orthorhombic Nb7HfC2N6 [No. 25], ε_biax = -3.6% in the (100) plane, all other strains zero / PBE / density of states within about 0.4 eV of the Fermi level 0.411 states/eV per atom / energy relative to the unstrained cell 77.16 meV/atom / mean in-plane stress, positive in tension -33.84 GPa
monoclinic Pb2CGe [No. 8] / r2SCAN / density of states within about 0.4 eV of the Fermi level 0.320 states/eV per atom
Ba [I4/mmm] / AM05 / density of states within about 0.4 eV of the Fermi level 1.414 states/eV per atom
tetragonal Al6Ni5Rh [No. 123] / r2SCAN / density of states within about 0.4 eV of the Fermi level 0.391 states/eV per atom
orthorhombic MoW5N6 [No. 25] / PBE / density of states within about 0.4 eV of the Fermi level 0.494 states/eV per atom
rhombohedral Au2Ba3 [No. 148], P = 3 GPa / r2SCAN / density of states within about 0.4 eV of the Fermi level 0.819 states/eV per atom
orthorhombic Sn2ZnCdSb4 [No. 40] / PBE / density of states within about 0.4 eV of the Fermi level 0.193 states/eV per atom / energy relative to the I-4 order 22.82 meV/atom
Fe3CoPt4Mn4 [Pmm2] / PBE / density of states within about 0.4 eV of the Fermi level 1.097 states/eV per atom / spin polarisation near the Fermi level -28.09 % / largest spin moment on one atom 3.540 μB
Ni7Al2Ge2 [P-6m2], -2.25% biaxial strain in the (0001) plane / r2SCAN / density of states within about 0.4 eV of the Fermi level 0.458 states/eV per atom
tetragonal In8Mn4La [No. 139] / r2SCAN / density of states within about 0.4 eV of the Fermi level 0.507 states/eV per atom / spin polarisation near the Fermi level -41.69 % / largest spin moment on one atom 3.620 μB
TiMo3Se3Te5 [P3m1], +1.5% biaxial strain in the (0001) plane / rev-vdW-DF2 / density of states within about 0.4 eV of the Fermi level 0.274 states/eV per atom / energy relative to the unstrained cell 4.602 meV/atom / mean in-plane stress, positive in tension 2.153 GPa
trigonal MoTa2N3 [No. 143] / r2SCAN / density of states within about 0.4 eV of the Fermi level 0.396 states/eV per atom
La2Pd4Ga3Al3 [P6/mmm], +2% biaxial strain in the (10-10) plane / PBEsol / density of states within about 0.4 eV of the Fermi level 0.431 states/eV per atom / mean in-plane stress, positive in tension 3.844 GPa
trigonal Mo3Ti3C4Si2 [No. 156], ε_biax = +1.6% in the (0001) plane, all other strains zero / PBE / density of states within about 0.4 eV of the Fermi level 0.511 states/eV per atom
orthorhombic Ti5Zr3Si8 [No. 25], P = 4 GPa / PBE / density of states within about 0.4 eV of the Fermi level 0.574 states/eV per atom
monoclinic CuPt [No. 12], ordered, space group R-3m / PBEsol / density of states within about 0.4 eV of the Fermi level 0.483 states/eV per atom / Drude plasma energy (mean over directions) 7.018 eV / resistivity times mean free path, ρλ (mean over directions) 8.259 10⁻¹⁶ Ω m²